LaCuZnSi2 in I-4m2; r2SCAN meta-GGA; abs. cross section per particle volume (small sphere in water, 400–700 nm): 12 μm²/μm³; abs. cross section per particle volume (small sphere in water, 700–1350 nm): 5.3 μm²/μm³
Li1 Pa1 S5 Sr2 in No. 36; r2SCAN+rVV10; effective mass of electrons along the crystallographic a axis: 4.5 m_e; electron effective mass along the c axis: 12 m_e